First-principles data

* the reaction Cu(CH3CH(CH3)NC(CH2)NCH(CH3)CH3)* → Cu* + CH3CH(CH3)NC(CH2)NCH(CH3)CH3* on Al/Cu-terminated η2-CuAl(001) (axes b < c < a): r2SCAN+rVV10//rev-vdW-DF2 (remark: this method puts whole depositions too far uphill) reaction energy E_rxn, non-interacting separate adsorbates 0.12 eV
* reaction SiI2OCH(CH2N(CH3)2)(CH3)* ⟶ dmap* + SiI2* on a NiSi(010) slab terminated by Ni and Si (cell axes ordered b < a < c), dmap: 1-dimethylamino-2-propoxide: optB88-vdW//rev-vdW-DF2 (remark: not checked against measurements; the surface itself rearranges) reaction energy E_rxn, non-interacting separate adsorbates -0.59 eV
* the reaction Ti(N(CH3)2)2(NH3)(Cp)* → Ti(N(CH3)2)(NH3)(Cp)* + N(CH3)2* on N/Ti-terminated TiN(100): RPBE//rev-vdW-DF2 (remark: this method puts whole depositions too far uphill) reaction energy E_rxn, non-interacting separate adsorbates -0.36 eV
* non-crystalline SiO2 with 4.1 surface OH per nm², reaction O-H* + O-Sb(NMe2)2* → (O)2Sb(NMe2)* + HNMe2 (later ligand exchange; following O-H* + Sb(NMe2)3 → O-Sb(NMe2)2* + HNMe2; the grafted Sb is bonded to one O of the surface), 1.45 nm² surface cell: ωB97M-V//r2SCAN+rVV10 with a CCSD(T) cluster correction (remark: not checked against measurements; may be largely strain; one patch of a glass that a learned potential made) reaction energy including product desorption 0.91 eV, reaction energy, final state = products on the surface before desorption 0.02 eV, desorption energy E_des (gaseous product) 0.88 eV
* the reaction CH2NH2* → CHNH2* + H* on Al/Cu-terminated θ-CuAl2(101): r2SCAN+rVV10//rev-vdW-DF2 (remark: not checked against measurements) reaction energy E_rxn, non-interacting separate adsorbates 0.48 eV
* NH* to H* + N* step over Al-terminated D023 ZrAl3(110): r2SCAN+rVV10//rev-vdW-DF2 (remark: not checked against measurements) reaction energy E_rxn, non-interacting separate adsorbates 0.25 eV
* bond scission in Mo(NH3)(CO)6* to give Mo(NH3)(CO)5* and CO* on a β-Mo2N(001) slab terminated by Mo and N atoms: optB88-vdW//rev-vdW-DF2 (remark: this method puts whole depositions too far uphill) reaction energy E_rxn, non-interacting separate adsorbates -2.57 eV
* dissociation step CF(a) → C(a) + F(a) on Ru(0001) with a pre-existing adlayer of 3.9 C atoms per nm², surface cell area 1.02 nm²: rev-vdW-DF2 (remark: not checked against measurements; the layer rearranges into a higher form than its reference, and a lower one may exist; the search may have missed a lower arrangement of the layer) reaction energy E_rxn, non-interacting separate adsorbates 0.32 eV
* (2×1) Ge(100) with F on every dimer atom, one each, etch step (*Ge)GeF3 + Br(g) → *Ge• + GeBrF3(g) (Br• breaking the last Ge-Ge back bond; once the site has reacted with 2 F2), 1.28 nm² surface cell: HSE06-D3(BJ)//r2SCAN+rVV10 with a ωB97M-V cluster correction (remark: not checked against measurements; other bonds change too; without the halogen atom's spin-orbit coupling) E_rxn, isolated reactants to isolated products -0.91 eV, reaction energy from the separated reactants to the adsorbed products, before desorption -1.58 eV
* the reaction W(CH3)6* + O* → W(CH2)(CH3)5* + OH* on W(110): r2SCAN+rVV10//rev-vdW-DF2 (remark: this method puts whole depositions too far uphill) reaction energy E_rxn, non-interacting separate adsorbates -2.24 eV
* reaction cyclo[CH2CH2CH2CHCHCH]* → chd* + H* on Al/Ru-terminated RuAl(110), chd: 1,3-cyclohexadiene: r2SCAN+rVV10//rev-vdW-DF2 (remark: not checked against measurements; the slab's lower magnetic state isn't used) reaction energy E_rxn, non-interacting separate adsorbates -0.38 eV
* amorphous Si3N4 with 4.3 NH2 and 4.3 NH per nm², etch step (*N)2SiF2 + HF(g) → (*N)SiF3 + *NH (HF breaking the Si-N back bond; once the site has reacted with 1 HF), at the Si that starts bonded to F at 1.59, F at 1.60, N at 1.72 and N at 1.73 Å, whose 1.72 Å bond breaks, 1.16 nm² cell: r2SCAN+rVV10 (remark: not checked against measurements; its edge-sharing tetrahedra may be unusually reactive; one patch of a glass that a learned potential made; one site of one small amorphous model; the surface is metastable, as it has a lower form) relative energy of the product (separated reactants = 0) -1.07 eV
* N2O(ads) → N2(ads) + O(ads) on Mo(110) at a N(CH3)2 precoverage of 4.5 nm⁻², surface cell area 1.12 nm²: r2SCAN+rVV10//rev-vdW-DF2 (remark: not checked against measurements; an adsorbed state may be short-lived; it may split as it lands) reaction energy E_rxn, non-interacting separate adsorbates -3.67 eV
* dissociation of adsorbed CH3CH(CH3)OH into adsorbed CH3CH(CH3)O and H on Si/Ti-terminated C54 TiSi2(131) (a < b < c setting): RPBE//rev-vdW-DF2 (remark: not checked against measurements) reaction energy E_rxn, non-interacting separate adsorbates -0.62 eV
* reaction C2* → 2 C* on Si-terminated HfSi(210) (axes b < c < a): rev-vdW-DF2 (remark: not checked against measurements; the surface itself rearranges) reaction energy E_rxn, non-interacting separate adsorbates 0.84 eV
* the reaction SiFI3* → SiFI2* + I* on Si-terminated ZrSi2(021) (axes c < a < b): rev-vdW-DF2 (remark: not checked against measurements) reaction energy E_rxn, non-interacting separate adsorbates -1.72 eV
* N2H4* → 2 NH2* on Cp-precovered Ir(111) (1.9 Cp/nm²), surface cell area 1.61 nm²: optB88-vdW//rev-vdW-DF2 (remark: not checked against measurements; the layer rearranges into a lower form than its reference; the layer has a lower arrangement that the search missed) reaction energy E_rxn, non-interacting separate adsorbates -0.88 eV
* amorphous Si42C10O64 cell representing H-free SiOC with 9 at.% C, reaction Si-O + HBr → Si-Br + H-O of one molecule with one Si-O bond, one bond chosen for a low TS, 1.68 Å long, coordination 3 O + 1 C at the attacked Si and 2 Si at the leaving O, angle at that O 125°: rev-vdW-DF2 on r2SCAN+rVV10 geometries (remark: the same calculation in r2SCAN+rVV10 missed its lab check on reaction energies; the glass is a bond-switching model) reaction energy ΔE referenced to the isolated molecule and the bare glass, negative if favorable -0.64 eV
* reaction Ni(tmeda)* → Ni(CH3N(CH3)CH2CHN(CH3)CH3)* + H* on Al-terminated NiAl(100), tmeda: tetramethylethylenediamine: r2SCAN+rVV10//rev-vdW-DF2 (remark: this method puts whole depositions too far uphill) reaction energy E_rxn, non-interacting separate adsorbates -0.51 eV
* Pt(CH3)2(CO)2* → Pt(CH3)(CO)2* + CH3* on Pt(111): r2SCAN+rVV10//rev-vdW-DF2 (remark: this method puts whole depositions too far uphill; a ligand is bound by another atom than usual) reaction energy E_rxn, non-interacting separate adsorbates -0.44 eV
* amorphous-phase Si2N2O, reaction Si-N + H2S → Si-SH + H-N of one molecule with one Si-N bond, one representative 1.73 Å bond, attacked Si coordinated by 1 O and 3 N, leaving N by 3 Si at 108° and 111° to that bond: r2SCAN+rVV10 (remark: this method missed its lab check on reaction energies; a learned potential made the glass; the attacked bond doesn't fully break) reaction energy ΔE referenced to the isolated molecule and the bare glass, negative if favorable 3.46 eV
* decomposition of HI* to H* and I* on the (10-12) surface of TaSi2, Si-terminated and precovered with 7.9 Si per nm², surface cell area 1.53 nm²: RPBE//rev-vdW-DF2 (remark: not checked against measurements; the surface itself rearranges) reaction energy E_rxn, non-interacting separate adsorbates -1.04 eV
* reaction HfCp(NH)Cl3* → Hf(HCl)CpNCl2* on Hf/N-terminated HfN(100): optB88-vdW//rev-vdW-DF2 (remark: this method puts whole depositions too far uphill; an adsorbate's ring lies on the surface, and has nearly left its metal) reaction energy E_rxn, non-interacting separate adsorbates 2.67 eV
* CH3CH(CH3)NCC* dissociation into CH3CH(CH3)N* and C2* on the Co/Si-terminated CoSi2(110) surface: rev-vdW-DF2 (remark: not checked against measurements) reaction energy E_rxn, non-interacting separate adsorbates -0.35 eV
* elementary reaction cyclo[CH2CH2CH2CH2CH2]_ads → cyclo[CH2CH2CH2CH2CH]_ads + H_ads over Mo/Si-terminated tetragonal-phase MoSi2(110): rev-vdW-DF2 (remark: not checked against measurements) reaction energy E_rxn, non-interacting separate adsorbates 0.34 eV
* bare InAs(110), etch step *AsH2 + *AsH → *As + AsH3(g) (AsH3 forming from AsH2 and a neighbouring AsH; once the site has reacted with 3 HBr), 1.57 nm² cell: HSE06-D3(BJ)//r2SCAN+rVV10 (remark: not checked against measurements; the initial surface may have a lower form) net reaction energy after product desorption 0.99 eV, ΔEr for forming the adsorbed products, before they desorb 0.92 eV
* (2×1) Si(100) with Br on every dimer atom, one each, etch step (*Si)2(*SiBr)SiBr + Br(g) → (*Si)2SiBr2 + *SiBr• (Br• breaking the Si-Si dimer bond), 1.18 nm² surface cell: RPBE//r2SCAN+rVV10 (remark: not checked against measurements; the product isn't quite the equation's; without the halogen atom's spin-orbit coupling) energy of reaction at the most stable site found, referenced to the separated reactants 0.64 eV
* the reaction Mo(OH)Cl4* + H* → MoCl4* + H2O* on Si-terminated Mo5Si3(110): RPBE//rev-vdW-DF2 (remark: this method puts whole depositions too far uphill; a bond is so stretched that an adsorbate may be little more than its pieces) reaction energy E_rxn, non-interacting separate adsorbates 0.42 eV
* RhO(cod)* → Rh(cod)* + O* over the Rh(100) slab, cod: 1,5-cyclooctadiene: r2SCAN+rVV10//rev-vdW-DF2 (remark: this method puts whole depositions too far uphill) reaction energy E_rxn, non-interacting separate adsorbates -0.06 eV
* SiH3SiHSiH3–H bond-breaking step Si3H8* → SiH3SiHSiH3* + H* on Si-terminated NiSi2(111) with 5.2 CH2CHCH2 nm⁻² preadsorbed, surface cell area 1.15 nm²: r2SCAN+rVV10//rev-vdW-DF2 (remark: not checked against measurements; the surface itself rearranges; the layer has a lower arrangement that the search missed; the search may have missed a lower arrangement of the layer) reaction energy E_rxn, non-interacting separate adsorbates 0.06 eV
* SiHI2–H bond-breaking step SiH2I2* → SiHI2* + H* on Si-terminated Mo3Si(110) with 3.7 N(CH3)2 nm⁻² preadsorbed, surface cell area 1.35 nm²: rev-vdW-DF2 (remark: not checked against measurements; the layer rearranges into a higher form than its reference, and a lower one may exist; the search may have missed a lower arrangement of the layer) reaction energy E_rxn, non-interacting separate adsorbates -0.05 eV
* reaction Sc(N(CH3)2)* + H* → Sc* + HN(CH3)2* on Sc/Si-terminated ScSi(010) (axes c < a < b): optB88-vdW//rev-vdW-DF2 (remark: this method puts whole depositions too far uphill) reaction energy E_rxn, non-interacting separate adsorbates 1.31 eV